the gas-phase dissociative electron attachment e⁻ + TaCl4(NHMe) → TaCl3(NHMe)⁻ + Cl was studied in CCSD(T)//ωB97X-D3(BJ) (remark: not checked against measurements; a ground state's spin is unsure), where its thermochemical threshold at 0 K equals 2.49 eV. the gas-phase dissociative ionization e⁻ + Rh(iPr-amd)(C2H4) → Rh(C2H4)⁺ + iPr-amd + 2 e⁻ (iPr-amd: N,N'-diisopropylacetamidinato) was studied in r2SCAN-D4//ωB97X-D3(BJ) (remark: not checked against measurements), where its thermochemical threshold at 0 K equals 10.41 eV. Within CCSD(T)//ωB97X-D3(BJ), the gas-phase dissociative electron attachment e⁻ + SbH2(OSiMe3) → SbH(OSiMe3) + H⁻ (remark: not checked against measurements) is found to have a thermochemical threshold at 0 K of 1.99 eV. the gas-phase dissociative electron attachment e⁻ + ZrH(iPr)3 → Zr(iPr)3 + H⁻ was studied in PBE0-D3(BJ)//ωB97X-D3(BJ) (remark: not checked against measurements), where its thermochemical threshold at 0 K equals 2.55 eV. Within r2SCAN-D4//ωB97X-D3(BJ), the gas-phase dissociative ionization e⁻ + La(OH)(OEt)2 → La(OH)(OEt) + OEt⁺ (rearranged) + 2 e⁻ (remark: not checked against measurements) is found to have a thermochemical threshold at 0 K of 10.80 eV. the gas-phase dissociative ionization e⁻ + CoCp(CO)(CNMe) → Co(CO)(CNMe) + Cp⁺ + 2 e⁻ (CNMe: methyl isocyanide) was studied in PBE0-D3(BJ)//ωB97X-D3(BJ) (remark: not checked against measurements), where its thermochemical threshold at 0 K equals 11.41 eV. Within B2GP-PLYP-D3(BJ)//ωB97X-D3(BJ), the gas-phase dissociative electron attachment e⁻ + TeMe(NEt2) → TeMe + NEt2⁻ (remark: not checked against measurements) is found to have a thermochemical threshold at 0 K of 1.02 eV. Within r2SCAN-D4//ωB97X-D3(BJ), the gas-phase dissociative electron attachment e⁻ + Zr(OMe)4(OMe2) → Zr(OMe)3(OMe2)⁻ (as loosely held pieces) + OCH3 (remark: not checked against measurements) is found to have a thermochemical threshold at 0 K of 4.67 eV. the gas-phase dissociative ionization e⁻ + Ta(NMe2)3 → Ta(NMe2)2 + NMe2⁺ (rearranged) + 2 e⁻ was studied in ωB97M-V//ωB97X-D3(BJ) (remark: not checked against measurements), where its thermochemical threshold at 0 K equals 9.43 eV. Within CCSD(T)//ωB97X-D3(BJ), gas-phase negative ion formation via e⁻ + HfCl₃(OAc) → HfCl₂(OAc) + Cl⁻ (remark: not checked against measurements) is found to have a thermochemical threshold at 0 K of 1.69 eV. Within CCSD(T)//ωB97X-D3(BJ), the gas-phase dissociative electron attachment e⁻ + W(CO)3(PH3) → W(CO)3⁻ + PH3 (remark: not checked against measurements) is found to have a thermochemical threshold at 0 K of -0.36 eV. the gas-phase dissociative ionization e⁻ + LaCl2(NEt2) → LaCl2 + NEt2⁺ (rearranged) + 2 e⁻ was studied in ωB97M-V//ωB97X-D3(BJ) (remark: not checked against measurements), where its thermochemical threshold at 0 K equals 8.89 eV.